zinc-blende SiC, Br at the C position (BrC); HSE06 hybrid DFT; shortest Br–Si separation, defect charge +3: 2.32 Å; off-center displacement of Br (charge state +3): 0.00 Å; shortest Br–Si separation, defect charge +2: 2.34 Å; off-center displacement of Br (charge state +2): 0.01 Å; shortest Br–Si separation, defect charge +1: 2.36 Å; off-center displacement of Br (charge state +1): 0.02 Å
GeSi3 (P-4m2), Br on Ge's site, an ordered alloy; r2SCAN meta-GGA; shortest Br–Si separation, defect charge 0: 2.56 Å; off-center displacement of Br (charge state 0): 0.48 Å
beta-Si$_{3}$N$_{4}$ (P6$_{3}$/m, no. 176), Br at the N position (BrN), Wyckoff position 2c, coordinated by 3 Si at an average distance of 1.73 Å; r2SCAN meta-GGA; shortest Br–Si separation, defect charge +1: 2.22 Å; off-center displacement of Br (charge state +1): 0.16 Å; shortest Br–Si separation, defect charge 0: 2.23 Å; off-center displacement of Br (charge state 0): 0.24 Å